Simulation summary

Task: estimate the DFT-r2SCAN result for Ge on Y's site next to Hf on Y's site in cubic Y2O3 [Ia-3] (charge -2, on the Y site with 6 O at 2.28 Å and the Y site with 6 O at 2.25 to 2.33 Å) (remark: such values missed their lab check, which had only other elements).
Answer: initial-state Y 3d binding-energy shift from the perfect crystal (mean over 2 atoms 2.9 Å from the defect's centre) -0.26 eV, initial-state Y 3d binding-energy shift from the perfect crystal (one atom 3.2 Å from the defect's centre) -0.64 eV, initial-state Y 3d binding-energy shift from the perfect crystal (one atom 3.9 Å from the defect's centre) -0.61 eV, initial-state Y 3d binding-energy shift from the perfect crystal (one atom 4.4 Å from the defect's centre) -0.81 eV, initial-state Y 3d binding-energy shift from the perfect crystal (one atom 4.8 Å from the defect's centre) -0.61 eV and initial-state Y 3d binding-energy shift from the perfect crystal (one atom 5.4 Å from the defect's centre) -0.62 eV